DFT results

Compound; Symmetry; Theory; Field gradient Vzz (Sn) [×10²¹ V/m²]; Field gradient's asymmetry (Sn); Field gradient Vzz (P) [×10²¹ V/m²]; Field gradient's asymmetry (P)
Y6SnP2Te3; C2/m; r2SCAN+rVV10; 1.27; 0.86; -0.60; 0.29